Simulation summary

CCHO(a) → CCO(a) + H(a) on the Ir(211) facet; optB88-vdW//rev-vdW-DF2 (remark: not checked against measurements); reaction energy E_rxn, non-interacting separate adsorbates: -0.16 eV